Simulation summary

With r²SCAN, we obtain for La2Mn2O3Se2 (I4/mmm) a ΔHf of -2.54 eV per atom.
Calculations on BeSnV6 (Pm-3) with PBE yield a density ρ of 6.48 g/cm^3, an energy relative to the most stable decomposition products of 108 meV atom⁻¹, a crystal binding energy relative to isolated atoms of 4.87 eV per atom and a DOS(EF) of 1.41 per eV per atom.
With r²SCAN, we obtain for Ge2Sr (P6/mmm) a density ρ of 5.02 g/cm^3, an energy relative to the most stable decomposition products of 93 meV atom⁻¹, a crystal binding energy relative to isolated atoms of 3.66 eV per atom and a DOS(EF) of 0.42 per eV per atom.
Calculations on Ba2EuNiO9Ta2 (I4/mmm) with r2SCAN+U yield a ΔHf of -3.11 eV per atom.
Calculations on Li5NiN2 (P6/mmm) with r²SCAN yield a volume of 10.8 Å³/atom.
Calculations on Ni6SnZn (P-6m2) with r²SCAN yield a computed energy gap of 0.00 eV.
Calculations on MgCrMoO4 (Imma) with r2SCAN+U yield a largest site-resolved magnetic moment of 2.46 Bohr magnetons, a spontaneous magnetization of 0.00 T and an energy of the lowest non-ferromagnetic order relative to the ferromagnetic state of -126 meV per magnetic atom.
Calculations on Rb2FeCl4 (I4/mmm) with r2SCAN+U yield a density ρ of 3.02 g/cm^3 and an energy relative to the most stable decomposition products of -11 meV atom⁻¹.